Pu₄SO₃F₄ in I4̄2m
functional: r2SCAN meta-GGA
remark: doubtful: it includes the strain energy of another functional's geometry
formation energy: -3.50 eV/atom

CuAu-ordered copper indium sulfide in P4̄m2, Ni replacing In (NiIn), 1 in 8
functional: BEEF-vdW
remark: doubtful: the moment doesn't fit the electron count, so bands are partly filled on this k-mesh
net spin moment of the cell: 1.901 μB
largest spin moment on one atom: 1.042 μB

Ti-Au-Zn compound TiAu₃Zn₂ in P4/mmm, (110) face, 10.8 Å film
functional: DFT-LDA
remark: doubtful
spin polarisation near the Fermi level: 1.68 %

Ti4AgZn in P4/mmm, (110) surface, 6.2 Å film
functional: DFT (PBEsol)
density of states within about 0.2 eV of the Fermi level: 1.671 states/eV per atom

Ru-Zn-In compound Ru₂Zn₁₁In in Pmma, middle pair
functional: OFR2
density of states within about 0.4 eV of the Fermi level: 0.378 states/eV per atom

HfMoN (hafnium molybdenum nitride) in P3m1, C replacing N (CN), 1 in 9
functional: HSE06 hybrid DFT
density of states within about 0.4 eV of the Fermi level: 0.276 states/eV per atom

TiFe3C in Pm-3m, W substituting for Ti, 1 in 8
functional: r2SCAN meta-GGA
lattice constant a: 3.715 Å
mean distance from the doped site to its 12 nearest neighbours: 2.587 Å
change in volume per atom: 0.071 %

NdCoSi₃ (neodymium cobalt silicide) in I4mm
functional: DFT (PBEsol)
density of states within about 0.2 eV of the Fermi level: 1.152 states/eV per atom
spin polarisation near the Fermi level: 71.76 %
largest spin moment on one atom: 3.096 μB

Ga2Al5P5As2 in Cm, neutral Al vacancy (site 5 of 5), 28-atom cell
functional: DFT-LDA
remark: doubtful
net spin moment of the cell: 0.175 μB
largest spin moment on one atom: 0.045 μB

CuGe (copper germanide) in P6₃/mmc, neutral Ge vacancy defect (VGe), 32-atom cell, Ge-rich
functional: DFT (PBEsol)
formation energy: 1.31 eV

Ca₂AgO₆I in R3, neutral Ca vacancy defect (VCa) (site 2 of 2), 30-atom cell
functional: DFT-LDA
remark: doubtful: the moment doesn't fit the electron count, so bands are partly filled on this k-mesh
net spin moment of the cell: 0.997 μB
largest spin moment on one atom: 0.200 μB

Zr-Pt-Ga compound Zr₂PtGa₃ in P6₃/mmc, neutral Ga vacancy defect (VGa), 36-atom cell, from the pure elements
functional: MACE-MPA-0 (machine-learned potential)
formation energy: 1.57 eV

Nb₄B₂SnAs in P6̄m2, Ta replacing Nb (TaNb) (site 1 of 2), 1 in 16
functional: DFT-LDA
density of states within about 0.4 eV of the Fermi level: 0.361 states/eV per atom

Ca-Zn-In compound CaZnIn in P6̄2m
functional: DFT (PBEsol)
remark: without LO-TO splitting
highest zone-center phonon frequency: 204 cm-1

In3S4 in Cmmm
functional: r2SCAN meta-GGA
lattice constant a: 7.789 Å
lattice constant b: 10.66 Å
lattice constant c: 3.836 Å
density: 4.930 g/cm³
mean distance to the nearest neighbour: 2.649 Å
mean distance from In to its 6 nearest neighbours: 2.688 Å

lithium gallate in I4̄2d, (110) face, 4.7 Å film
functional: HSE06 hybrid DFT
mean distance to the nearest neighbour: 1.790 Å
distance between the film's outermost nuclei: 3.242 Å
shortest distance between two atoms: 1.725 Å